First-principles data

Crystal & Symmetry & System & Theory & Remark & Result & experiment \\
\hline
Ir$_4$YCa & F-43m, no. 216 & +2% (001) biaxial strain & OFR2 & - & atomic volume 17.9 Å3/atom & - \\
NiCu$_3$ & Fm-3m, no. 225 & - & OFR2 & - & density of electronic states g(E) within roughly 0.2 eV on either side of the Fermi level 0.410 states/eV per atom; avg. Fermi velocity v$_F$ 5.933 10⁵ m/s & - \\
ordered Ba$_{0.5}$Ca$_{0.5}$IrGe$_3$ & Amm2, no. 38 & at p = 9 GPa & r2SCAN & - & lowest zone-center optical phonon frequency (negative if imaginary) 82.58 cm^-1 & - \\
CuTlO2 & R-3m & - & BEEF-vdW & - & atomic volume 16.4 Å3/atom & - \\
scandium niobate (ScNbO$_4$) & P2$_1$/c, no. 14 & - & PBEsol & - & mean electronic dielectric constant ε$_∞$ 5.887; long-wavelength index of refraction (isotropic average) 2.426 & - \\
Hg$_2$Cd$_3$MgSe$_6$ & P3m1, no. 156 & - & HSE06 & - & calculated bandgap energy 0.80 eV & - \\
SnV$_2$ & I4/mmm, no. 139 & -2% (100) biaxial strain & HSE06 & - & atomic volume 15.1 Å3/atom & - \\
IrPd$_3$GeSi$_3$ & R3, no. 146 & - & rev-vdW-DF2 & - & calculated bandgap energy 0.00 eV & - \\
CaGa2P2O7 & R32 & on the lattice of CaGa2As2O7 & GW (G0W0 from r²SCAN) & - & calculated lowest direct bandgap 5.765 eV & - \\
Lu$_4$Ba$_3$O$_9$ & R3, no. 146 & +1.5% axial strain along [1-100] at fixed cross-section & PBEsol & - & total energy per atom referenced to zero strain 2.278 meV atom⁻¹; uniaxial stress (tension positive) 3.035 GPa & - \\
FePtNi2 & P4/mmm & - & LDA & - & heat of formation -0.11 eV/atom & - \\
CuAuCdSnTe4 & I-4 & - & LDA & - & heat of formation -0.14 eV/atom & - \\
Pd$_2$NiNa$_2$ & C2/m, no. 12 & - & HISS & doubtful & atomic volume 20.3 Å3/atom & - \\
bismuth selenoiodide (BiSeI) & Cmc2$_1$, no. 36 & - & r²SCAN+D3(BJ) & - & cell length a 4.215 Å; b-axis length 7.298 Å; c-axis lattice parameter 13.59 Å; mass per unit volume 6.591 g/cm³; average nearest-neighbour interatomic distance 2.984 Å; mean nearest-neighbour (NN) distance of iodine for a coordination number of 3 3.243 Å & BiSeI (Pnma): density 7.16 g/cm³ (298 K, X-ray) \\
Mg3ZnSe4 & I-42m & - & r²SCAN+rVV10+SOC & - & hole effective mass (harmonic mean over directions) 0.471 m_e & - \\
MgNbCo2 & P4/mmm & - & PBEsol & doubtful & avg. Fermi velocity v$_F$ 2.557 10⁵ m/s & - \\
RuLa$_2$Ca$_2$ & P4/mmm, no. 123 & - & PBEsol & - & atomic volume 34.0 Å3/atom & - \\
GaInTe$_2$S & Cm, no. 8 & - & r²SCAN+D3(BJ) & - & atomic volume 28.9 Å3/atom & - \\
cerium oxytelluride (Ce$_2$O$_2$Te) & P-3m1, no. 164 & - & LDA (VWN) & - & density of electronic states g(E) within roughly 0.2 eV on either side of the Fermi level 2.733 states/eV per atom; spin polarization near E$_F$ 81.20 %; maximum local spin moment 0.799 μB & - \\
Hf3Te2 & I4/mmm & +1.5% biaxial strain in the (001) plane & rVV10 & - & atomic volume 26.2 Å3/atom & - \\
rutile-type iridium oxide & - & uniaxially strained by +2% along [100] & PBEsol & - & lowest zone-center optical phonon frequency (negative if imaginary) 179.4 cm^-1 & - \\
MoTi$_2$B$_2$ & P4/mbm, no. 127 & - & r²SCAN+SOC & - & heat of formation -0.73 eV/atom & - \\
AlHfC$_2$ & P4/mmm, no. 123 & uniaxially strained by -1.2% along [001] & MS0 & - & calculated bandgap energy 0.00 eV & - \\
RhIrBaC$_2$ & I-4m2, no. 119 & - & HSE06 & - & density of electronic states g(E) within roughly 0.2 eV on either side of the Fermi level 0.138 states/eV per atom; Voigt–Reuss–Hill shear modulus 57.48 GPa; Hill-averaged Young's modulus 150.9 GPa; stiffness matrix element C11 283.3 GPa; stiffness matrix element C12 166.2 GPa; stiffness matrix element C13 47.62 GPa & - \\